* vacuum-separated HfO2 (001) slab containing 6 cation planes and constructed from the non-centrosymmetric orthorhombic structure (space group Pca2_1), polar c axis, 3 H2O adsorbed on each surface per 26 Å² cell, surfaces labeled by the as-cut polarization: r2SCAN+rVV10 (remark: not checked against measurements; the film left that phase as it relaxed, and what it became depends on the search) mean bond length of O bound to 4 cations (at the polarization's positive face) 2.16 Å, mean Bader charge of O bound to 4 cations (at the polarization's positive face) -1.34 e, mean bond length of OH bound to 1 cation (at the polarization's positive face) 2.03 Å, mean Bader charge of OH bound to 1 cation (at the polarization's positive face) -0.66 e, mean bond length of OH bound to 2 cations (at the polarization's positive face) 2.11 Å, mean Bader charge of OH bound to 2 cations (at the polarization's positive face) -0.67 e